A V atom (in C6H18N3V; bonded to 3 N, and to O of the surface) of the adsorbed product of the step O-H* + V(NMe2)4 → O-V(NMe2)3* + HNMe2 on low-cristobalite SiO2 (101) facet terminated by single silanols at 4.9/nm² (at a coverage of 0.61/nm²) was studied in r2SCAN ΔSCF on r2SCAN+rVV10 geometries (remark: not checked against measurements; the product may have lower forms; about the mean of a spin-split line; less sure for a transition metal in a compound), where its core-level V 2p3/2 binding-energy shift (relative to V bonded to O and 3 Cl in gaseous VOCl3) equals -4.32 eV, its initial-state part of the V 2p3/2 shift (relative to V bonded to O and 3 Cl in gaseous VOCl3) equals -3.19 eV and its final-state (screening) part of the V 2p3/2 shift (relative to V bonded to O and 3 Cl in gaseous VOCl3) equals -1.13 eV.